We ran harmonic transition-state theory on optB88-vdW//rev-vdW-DF2 on CH$_3$OH* + Br* → CH$_3$O* + HBr* over Mo(110) at an Br precoverage of 5.3 per nm² (lateral cell area: 1.12 nm²) (remark: the same calculation in rev-vdW-DF2 missed its lab check on clean surfaces' barriers; the layer rearranges into a higher form than its reference, and a lower one may exist) and found that its lg(k$_f$/s⁻¹) at 200 °C, site-normalised, unit coverages is 0.3, its lg(k$_f$/s⁻¹) at 300 °C, site-normalised, unit coverages is 2.5, its lg(k$_f$/s⁻¹) at 400 °C, site-normalised, unit coverages is 4.0 and its log10 k$_b$ (s⁻¹ per site, unit coverages) at 300 °C is 8.0.